Calculated properties

When a shorted capacitor of wurtzite Al0.67Sc0.33N (0001) between Pt(111) electrodes (8 cation planes thick, ordered alloy with zigzag chains of the rarer cation, fcc Pt strained to fit the film, abrupt single-domain model, polarized from bottom to top, with one N moved from the film's outermost layer into the electrode at the bottom interface, one per 55 Å², neutral cell) is calculated with RPBE on r2SCAN+rVV10 geometries (remark: not checked against measurements; an electrode reconstructed), the energy cost of moving the N atom from the film into the electrode is 2.05 eV.

We ran RPBE on r2SCAN+rVV10 geometries on a wurtzite AlN(0001) thin film sandwiched between RhAl(110) electrodes under short-circuit conditions (8 cation planes thick, CsCl-type RhAl strained to fit the film, abrupt single-domain model, polarized from bottom to top, with one N moved from the film's outermost layer into the electrode at the bottom interface, one per 83 Å², neutral cell) (remark: not checked against measurements; the electrode is strained by up to 6.4%; an electrode reconstructed) and found that its energy cost of moving the N atom from the film into the electrode is 2.76 eV.